## reaction Ni(iPr-dad)* → Ni* + iPr-dad* on Ni/Si-terminated NiSi(111), iPr-dad: 1,4-diisopropyl-1,4-diazabutadiene
rev-vdW-DF2 results
remark: the barrier may be too low, as DFT didn't follow the whole path; the barrier may be far too high, as the path may not begin at the reactant's lowest pose
stretched Ni-N bond length in the TS geometry (bond breaking): 2.73 Å
magnitude of the imaginary frequency at the transition state in the rigid-slab approximation: 24 1/cm
net atomic Bader charges summed over the adsorbate in the transition state: -1.42 e
ΔE_ZPE‡ for the forward reaction: -0.04 eV

## the reaction Ni(Me-amd)* → Ni* + Me-amd* on Al/Ni-terminated NiAl(110), Me-amd: N,N'-dimethylacetamidinate
rev-vdW-DF2 results
remark: the saddle has no imaginary mode on a rigid slab
stretched Ni-N bond length in the TS geometry (bond breaking): 3.21 Å
net atomic Bader charges summed over the adsorbate in the transition state: -1.55 e
ΔE_ZPE‡ for the forward reaction: -0.01 eV

## reaction Ni(dmap)* + H* → Ni* + Hdmap* on Si-terminated NiSi2(111), Hdmap: 1-dimethylamino-2-propanol, dmap: 1-dimethylamino-2-propoxide
rev-vdW-DF2 results
remark: the saddle is only one stage's, and another may be higher; DFT didn't follow the whole path
stretched Ni-N bond length in the TS geometry (bond breaking): 3.27 Å
TS O···H distance (bond formation): 0.98 Å
magnitude of the imaginary frequency at the transition state in the rigid-slab approximation: 47 1/cm
net atomic Bader charges summed over the adsorbate in the transition state: -0.27 e
ΔE_ZPE‡ for the forward reaction: 0.03 eV